* rhombohedral Ag$_2$Ni$_3$In in R-3m, No. 166: DFT-LDA formation energy per atom 0.1 eV per atom
* tetragonal MgHgSn$_2$As$_4$ in I-4, No. 82: vdW-DF3-opt2 formation energy per atom -0.1 eV per atom
* monoclinic Zr$_2$WS$_6$ in C2/m, No. 12: r2SCAN+rVV10 formation energy per atom -1.4 eV per atom
* tetragonal K$_2$PtF$_4$ in P4/mmm, No. 123: MS2 (remark: doubtful: it includes the strain energy of another functional's geometry) formation energy per atom -2.0 eV per atom
* cubic MgYAuGa in F-43m, No. 216: r2SCAN+D3(BJ) formation energy per atom -0.7 eV per atom
* monoclinic ordered Hf$_{0.5}$Ti$_{0.5}$Se$_2$ in P2$_1$, No. 4: rVV10 (remark: doubtful: it includes the strain energy of another functional's geometry) formation energy per atom -1.0 eV per atom
* triclinic BaPtSe$_6$ in P-1, No. 2: DFT (PBEsol) formation energy per atom -0.5 eV per atom
* tetragonal NbV$_3$Ni$_4$ in I4mm, No. 107: r2SCAN meta-GGA formation energy per atom -0.1 eV per atom
* trigonal MgHg$_2$Zn$_5$Te$_8$ in P3m1, No. 156: revTPSS (remark: doubtful: it includes the strain energy of another functional's geometry) formation energy per atom -0.3 eV per atom
* NaGaSTe in P-3m1: vdW-DF3-opt2 formation energy per atom -0.3 eV per atom
* TaZrMo2P4 in Amm2: r2SCAN meta-GGA formation energy per atom -0.9 eV per atom
* Ti2TaAl5 in Pmm2: r2SCAN+rVV10 formation energy per atom -0.4 eV per atom
* triclinic ZrAuCl$_6$ in P-1, No. 2: HSE06+D3(BJ) formation energy per atom -1.3 eV per atom
* Sr2AgAl in Fm-3m: DFT (PBEsol) formation energy per atom -0.1 eV per atom
* hexagonal Ba$_2$NiZnAs$_2$ in P-6m2, No. 187: HSE06 hybrid DFT (remark: doubtful: it includes the strain energy of another functional's geometry) formation energy per atom -0.8 eV per atom
* tetragonal Nb$_2$Zn in I4/mcm, No. 140: AM05 (remark: doubtful: it includes the strain energy of another functional's geometry) formation energy per atom 0.0 eV per atom